r2SCAN meta-GGA predicts that a neutral Ga monovacancy in GaTi2 (space group No. 139) (Ga-rich case, periodic cell with 27 atoms) has an E_f of 2.0 eV.
BEEF-vdW predicts that CHf2Zr2 (space group No. 12) has a density of states within about 0.4 eV of the Fermi energy of 0.806 states/eV per atom.
r2SCAN meta-GGA predicts that a neutral Pt-on-Hf antisite in Al3Ge2Hf3Pt (space group No. 157) (supercell of 27 atoms) has an average outward movement of the atoms coordinating the defect site of -0.001 angstrom and a greatest distance moved by any host atom of 0.236 angstrom.
TM gives ordered In0.2Ga0.8As0.4Sb0.6 (space group No. 119) (remark: doubtful: it includes the strain energy of another functional's geometry) a ΔHf of -0.1 eV/atom.
r2SCAN meta-GGA gives a neutral Si monovacancy in Cr3SiZr2 (space group No. 194) (supercell of 36 atoms) a density of states within about 0.4 eV of the Fermi energy of 0.963 states/eV per atom.
DFT-LDA gives P4Pd2Sr (space group No. 139) a density of states within about 0.4 eV of the Fermi energy of 0.232 states/eV per atom.
r²SCAN+SOC predicts that a Pb substitutional on As in AsLa4S2Sn (space group No. 10) (1-in-4 replacement) (remark: doubtful: it includes the strain energy of another functional's geometry) has a substitution energy E_sub of 2.3 eV.
r2SCAN meta-GGA gives Pb substituting for Pd in FePtPdCu (space group I-4m2) (1 in 8) a density of states within about 0.4 eV of the Fermi energy of 0.436 states/eV per atom, a spin polarization near EF of -45.47 % and a largest atomic spin magnetic moment of 3.470 Bohr magnetons.
r²SCAN+SOC gives As2P2Pd2Sr (space group No. 71) a density of states within about 0.4 eV of the Fermi energy of 0.259 states/eV per atom.
PBEsol+SOC predicts that the (110) D03 Mg3Tb surface (5.1 Å thick film) has a specific surface energy of 0.9 J/m².
GGA-PBEsol predicts that half-Heusler GeNiZr (space group No. 216) has a vL (polycrystal) of 5.973 km/s, a vt (polycrystal) of 3.397 km/s and a ΘD (elastic) of 442.2 K.
r²SCAN+SOC gives the (101) Al5CuRu4 surface (space group No. 83) (11.0 Å thick film) a density of states within about 0.2 eV of the Fermi energy of 0.388 states/eV per atom.
HSE12s gives a neutral F monovacancy in F3HLi4 (space group No. 221) (supercell of 32 atoms) a calculated largest Eg near the Fermi energy of 3.959 eV, a calculated occupied-unoccupied gap of 1.974 eV, a total magnetic moment per cell of 1 Bohr magnetons and a largest atomic spin magnetic moment of 0.017 Bohr magnetons.
HSE12 gives the (10-10) Al3In2RhY3 surface (space group No. 189) (6.2 Å thick film) (remark: doubtful: it includes the strain energy of another functional's geometry) a specific surface energy of 1.3 J/m².
HISS gives the (010) Al3TaTi2 surface (space group No. 65) (17.8 Å thick film) (remark: doubtful: it includes the strain energy of another functional's geometry) a specific surface energy of 1.9 J/m².
MACE-MPA-0 (machine-learned potential) predicts that Al4Co5Ti (space group No. 123) has an incompressibility of 179 GPa.
r2SCAN meta-GGA gives the (11-20) BaCoLa2 surface (space group No. 164) (8.1 Å thick film) a specific surface energy of 0.7 J/m².
GGA-PBEsol predicts that a Sb substitutional on Se (next to 2 Hg and 2 Zn) in ordered Cd0.2Hg0.4Zn0.4Se (space group No. 22) (1-in-15 replacement) has a substitution energy E_sub of 1.7 eV.
rVV10 predicts that a B substitutional on C in C2GeV4Zn (space group No. 187) (1-in-8 replacement) has a density of states within about 0.4 eV of the Fermi energy of 0.665 states/eV per atom.
GGA-PBEsol predicts that ordered Hf0.25Zr0.75O2 (space group No. 21) has a calculated band-gap energy of 4.0 eV.
HSE06 hybrid DFT predicts that a neutral Ga monovacancy (next to 4 As) in ordered GaAs0.6Sb0.4 (space group No. 8) (supercell of 30 atoms) has a calculated largest Eg near the Fermi energy of 0.727 eV and a calculated occupied-unoccupied gap of 0.000 eV. Experiment gives GaAs0.6Sb0.4 (alloy, F-43m) a band gap of 0.95 eV (298 K, E0 transition; flash-evaporated films and bulk samples, optical measurement).
GGA-PBEsol gives InZnZr2 (space group No. 139) a density of states within about 0.2 eV of the Fermi energy of 0.751 states/eV per atom, an average band velocity magnitude at EF of 4.367 10⁵ m/s, a VRH shear modulus G of 44.30 GPa, a Hill-averaged Young's modulus of 116.8 GPa, a C11 of 151.9 GPa and a C12 of 76.88 GPa.
r2SCAN meta-GGA gives a Mg substitutional on Ti in tetragonal lead titanate (1-in-8 replacement) an a-axis lattice constant of 3.816 angstrom, a length of lattice vector c of 4.568 angstrom, a mean distance between the dopant and its 5 nearest neighbours of 2.039 angstrom and a relative change in volume per atom of 0.452 %.
r²SCAN+rVV10 predicts that the (100) surface of Sc2Mn2Ga2C (space group C2/m) (13.0 Å film) (remark: doubtful: the run may have ended in a false, metastable or unconverged electronic or spin state) has a density of states within about 0.2 eV of the Fermi energy of 0.683 states/eV per atom and a spin polarization near EF of -10.43 %.